Within HSE06 on r²SCAN geometries, an In atom (neighbours O at 2.05, 2.15, 2.35 and 2.47 Å; H at 1.69 Å; nearest metal Ga at 3.12 Å; 1.69 Å from the defect) at an O vacancy holding one H (charge -1; as H on metal; the missing O was bonded to 2 In and 2 Ga; nearest metals Ga at 1.6 Å, Ga at 1.7 Å, In at 2.5 Å, In at 2.9 Å and In at 3.5 Å) in amorphous multicomponent oxide with In, Ga and Zn cations in a mole ratio of 3:2:1 (remark: such values missed their lab check, which had only other elements; a learned potential made the glass; metals trap two of the electrons, and in HSE06 such forms are almost never as stable as charge +1; includes a lasting rearrangement of the glass) is found to have a quadrupole coupling constant C_Q of ¹¹⁵In of -484 MHz and a η (EFG) of 0.81.

Within HISS, interstitial oxygen close to the interface of m-HfO2(001) with amorphous SiO2 (0.3 Å into the monoclinic HfO2 from interface 2, bonded to 2 Si at charge +2, bonded to 2 Si at charge -2) (remark: one site in one model; a metastable level in HSE06; the defect moves or rebonds away from this site; the same calculation in HSE06 missed its lab check) is found to have a trap level E_t(0/-1) above E_V of monoclinic HfO2 of 3.32 eV and a trap level E_t(-1/-2) above E_V of monoclinic HfO2 of 2.80 eV.

The band of the O-H stretch of hydrogen-bonded OH bonded to two Al (the higher in wavenumber of 2 such; 2 modes per cell) at the reacting site after the step O-H* + MoOCl4 → O-MoOCl3* + HCl on hydroxylated α-Al2O3(0001), with 15.3 bridging OH per nm² (1.4 nm² cell) was studied in r²SCAN+rVV10 (remark: such values missed their lab check in r2SCAN+rVV10; the product may have lower forms; rough for a hydrogen-bonded group), where its Morse-estimated fundamental ν_01 equals 3512 cm-1.

the transition state of the gas-phase protolysis Pt(CH3)3Cp + CH3SH → Pt(CH3S)(CH3)2Cp + CH4 (singlet path) was studied in ωB97X-D3(BJ), where its magnitude of the imaginary wavenumber equals 1221 cm-1, its bond length d_Pt–H of the additional bond between the two reacting species equals 1.87 Å, its Mayer bond order of the additional Pt–H bond between the two reactants equals 0.14 and its Hirshfeld charge of the first reactant fragment equals 0.08 e.

A Re_In center in ordered In0.75Al0.25As (P-43m) (an ordered alloy) was studied in HSE06 (remark: spin-orbit coupling matters here, and is left out; less sure for a partly filled d or f shell), where its transition level ε(0/+1) measured from the VBM equals 0.54 eV and its donor ionization energy (0/+1) equals 0.50 eV.

Zn2SnO4 (P4122) with Si on 3.12% of the Zn sites (7.7×10²⁰ cm⁻³) (periodic array of neutral dopants, site beside 4 O, at the undoped r2SCAN lattice, site symmetry 2, no spin-orbit coupling) was studied in TASK on r²SCAN geometries (remark: not checked against measurements; another form is close in energy, and other methods may prefer it), where its Fermi energy E_F above the conduction-band minimum (CBM) equals 1.279 eV.

Within HSE06 on r²SCAN geometries, an O atom (bonded to 2 Ga and 1 Zn at 1.83 to 1.94 Å) in amorphous multicomponent oxide with In, Ga and Zn cations in a mole ratio of 2:3:1 (defect-free, quenched sample 6) (remark: such values missed their lab check; a learned potential made the glass) is found to have a ¹⁷O quadrupole coupling constant (C_Q) of 5.67 MHz.

Within transition-state theory on rev-vdW-DF2//r²SCAN+rVV10, the reaction O-H* + O-BF2* → (O)2BF* + HF (later ligand exchange; following O-H* + BF3 → O-BF2* + HF; the grafted B is bonded to one O and one OH of the surface) on a-SiO2 at a surface coverage of 4.1 OH/nm² (1.45 nm² cell) (remark: r2SCAN+rVV10 missed its lab check on barriers; one patch of a glass that a learned potential made) is found to have a log₁₀(k/s⁻¹) for barrier crossing at 100 °C of 0.4, a log₁₀(k/s⁻¹) for barrier crossing at 200 °C of 2.9, a log₁₀(k/s⁻¹) for barrier crossing at 300 °C of 4.6 and a log₁₀(k/s⁻¹) for barrier crossing at 400 °C of 5.7.